First-principles data

Pb3ZrTi2O9 [#99], -0.75% biaxial strain in the (001) plane | DFT (PBE) | calculated lowest direct bandgap: 2.877 eV
Na2LiClBr2 [P3m1], -2% biaxial strain in the (0001) plane | DFT (PBE) | lattice parameter a: 3.975 Å | unit-cell parameter c: 10.17 Å | mass per unit volume: 2.961 g/cm3 | average nearest-neighbor distance: 2.812 Å | shortest Cl–neighbor distance in the first coordination shell: 2.708 Å | maximum distance from Cl to its first-shell neighbors: 2.830 Å
PF5 [P63/mmc], +6.75% shear strain between [1-100] and [0001] | rev-vdW-DF2 | electron band mass: 0.73 m0
trititanium pentaoxide [#12], +0.5% biaxial strain in the (100) plane | SCAN | DOS within ~0.4 eV of E_F: 0.392 states/eV per atom